r2SCAN run on Ge4 In6 Y11 in I4/mmm, (101) surface, outermost layer Y, subsurface Ge and, on the other side, outermost layer YGe, subsurface 2 Y finished: mean surface excess energy per unit area = 1.27 J m-2, mean direction-averaged surface stress (tensile positive) = 0.8 N/m
r2SCAN run on Ge4 Pt1 Rh3 in Pm, (011) surface, outermost layer 2 Ge, subsurface 2 Rh and, on the other side, outermost layer 2 Ge, subsurface RhPt finished: mean surface excess energy per unit area = 1.35 J m-2, mean direction-averaged surface stress (tensile positive) = -0.5 N/m